Simulation summary

LiMgMnIn12Ga2As16 in Fmm2, (111) surface / r²SCAN+rVV10 / surface energy 0.67 J/m²
CuHg6Zn8CmSe8S8 in Cm, #8 / hybrid DFT (HSE06) / computed band gap 1.32 eV
ordered Bi2Te2.5S0.5 in Cm, #8 / r²SCAN+rVV10 / volume 33.6 Å³ per atom
Sr3Pd15Bi2 in P4/mmm, #123 / DFT (r2SCAN) / density 10.48 g/cm³ / energy above competing phases 103 meV/atom / cohesive energy 3.89 eV/atom / states at Fermi level 0.46 per eV per atom
anatase-type zirconium dioxide in I4_1/amd, #141 / diffusion Monte Carlo on cohesion (with LDA's fixed nodes, against r²SCAN) / correction by diffusion Monte Carlo to the cohesive energy 0.15 eV per atom
Bi2MgTiO6 (bismuth magnesium titanate) in R3, #146 / hybrid DFT (HSE06) / computed band gap 4.01 eV
SnGe2Se6 in I-42d / DFT (r2SCAN) / net magnetic moment 0.00 μB per atom
Ba4Mn3Hf(PO4)8(100) slab in C2/m, #12 / r²SCAN+U / surface energy 0.95 J/m²
Nb3Si2S6F6 in Cm, #8 / vdW-DF3-opt2 / net magnetic moment 0.00 μB per atom
Ag3TaTe4 in P-43m, #215 / r²SCAN+rVV10 / net magnetic moment 0.00 μB per atom
Ca2Nd2Mn2O9 in P21/c / hybrid DFT (HSE06) (remark: 4f levels left out) / computed band gap 3.99 eV
GaAl2P3 in Cmc21, Si on P's site / r²SCAN, against HSE06's band edges / dopant acceptor level above the valence-band top 0.59 eV / defect's deepest level, from the nearer band edge 0.59 eV
SrTaOF5 in Pmmn / a fit to the RPA's screening (on r²SCAN's bands) / inverse range of the screening 1.39 Å⁻¹
ThHf2O6 in C2/m / hybrid DFT (HSE06) (remark: without LO-TO splitting) / highest zone-center phonon frequency 734 cm⁻¹
beta-indium(III) sulfide / r²SCAN+rVV10 / net magnetic moment 0.00 μB per atom
CuAlP4 in P2_1/c, #14 / r²SCAN, with faces that a learned potential relaxed and DFT didn't / formation energy of a 5 nm particle, from slabs that a learned potential relaxed and DFT didn't -0.157 eV per atom